[DD-PBE0 on HSE06 geometries] c-Si, interstitial chlorine atom next to a substitutional sulfur atom, Q = 0, S = 1/2, point group ~Cs: net spin on all the Cl atoms = 0.03 electrons, net spin on all the S atoms = 0.02 electrons, net spin on all the Si atoms = 0.95 electrons